DFT (r2SCAN) gives CdIn7Ga2ON9 [Pmc21] a heat of formation of -0.30 eV per atom.
DFT (r2SCAN) predicts that Cr3Al2Ge4 [Fdd2] has a heat of formation of 0.03 eV per atom.
DFT (r2SCAN) gives LuVSe2 [R-3m] a heat of formation of -1.33 eV per atom.
r2SCAN+U predicts that the magnesium nickel oxide MgNiO$_2$ [No. 123] has a heat of formation of -2.16 eV per atom.
DFT (r2SCAN) gives Ce2Lu10Pt3Al2Sn7O42 [P-3m1] a heat of formation of -2.73 eV per atom.
hybrid DFT (HSE06) predicts that CrMo$_2$B$_6$P$_{12}$ [No. 189] has a heat of formation of -0.40 eV per atom.
r2SCAN+rVV10 predicts that KAcS2 [R-3m] has a heat of formation of -2.19 eV per atom.
r2SCAN+rVV10 gives Na$_6$BP$_3$O$_8$ [No. 44] a heat of formation of -2.11 eV per atom.
DFT (r2SCAN) predicts that the nickel tungsten nitride NiWN$_2$ [No. 194] has a heat of formation of -0.32 eV per atom.
DFT (r2SCAN) predicts that the neodymium zinc germanide Nd$_2$Zn$_6$Ge$_3$ [No. 189] has a heat of formation of -0.48 eV per atom.
DFT (r2SCAN) gives the hafnium nitride Hf$_6$N$_5$ [No. 12] a heat of formation of -1.74 eV per atom.
r2SCAN+rVV10 gives the lanthanum magnesium oxide La$_3$MgO [No. 221] a heat of formation of -1.33 eV per atom.
HSE06+D3 gives MgSeS [No. 160] a heat of formation of -0.93 eV per atom.
DFT (r2SCAN) predicts that OsPtAl$_2$ intermetallic [No. 123] has a heat of formation of -0.85 eV per atom.
hybrid DFT (HSE06) gives CuAlGe2As4 [I-4] a heat of formation of -0.21 eV per atom.
DFT (r2SCAN) predicts that Ir4Pt4BeSi3 [P-43m] has a heat of formation of -0.61 eV per atom.